rev-vdW-DF2 predicts that a lone Ag adatom on biaxially stretched graphene (1.5% tensile strain) (remark: the same calculation in r2SCAN+rVV10 missed its lab check on barriers) has an adatom migration barrier for hopping in the most favorable direction of 0.001 eV.

RPBE predicts that a Mn adatom on Ag(110) (remark: the same calculation in r2SCAN+rVV10 missed its lab check on barriers) has an adatom migration barrier for hopping in the most favorable direction of 0.157 eV, a surface migration energy by the hopping mechanism, second easiest direction of 0.845 eV and an activation barrier for atomic exchange between the adatom and the surface layer of 0.109 eV.

r2SCAN+rVV10 gives isolated Pt_ad on Co(0001) (biaxial tension, ε = 3%) (remark: not checked against measurements) an adatom migration barrier for hopping in the most favorable direction of 0.094 eV.

RPBE gives a single Pt adatom on Ru(0001) with both in-plane lattice constants reduced by 1.5% (remark: not checked against measurements) an adatom migration barrier for hopping in the most favorable direction of 0.205 eV.

PBEsol predicts that an Au adatom on Cu(110) (remark: the same calculation in r2SCAN+rVV10 missed its lab check on barriers) has an adatom migration barrier for hopping in the most favorable direction of 0.417 eV, a surface migration energy by the hopping mechanism, second easiest direction of 1.185 eV and an activation barrier for atomic exchange between the adatom and the surface layer of 0.373 eV.

r2SCAN+rVV10 in VASP predicts that a lone Al adatom on an Au-doped Al(111) surface (1/4 of top-layer sites substituted) (remark: not checked against measurements; the added element's arrangement is assumed) has an adatom migration barrier for hopping in the most favorable direction of 0.219 eV.

r2SCAN+rVV10 predicts that a N adatom on Nb(100) (remark: this method missed its lab check on barriers; the program warned about an electronic state) has an adatom migration barrier for hopping in the most favorable direction of 1.703 eV.

rev-vdW-DF2 predicts that a single Mo adatom on 1.5%-biaxially-tensile-strained monolayer WS$_{2}$ (remark: the same calculation in r2SCAN+rVV10 missed its lab check on barriers; the adatom is metastable, as it's lower once it enters or rearranges the surface; assumes that the spin changes freely along the path; functionals disagree on its spin) has an adatom migration barrier for hopping in the most favorable direction of 0.444 eV.

PBEsol predicts that a single C adatom on monolayer 1T-SnS2 (remark: the same calculation in r2SCAN+rVV10 missed its lab check on barriers; the adatom is metastable, as it's lower once it enters or rearranges the surface; it may sink or react before it hops) has an adatom migration barrier for hopping in the most favorable direction of 1.734 eV.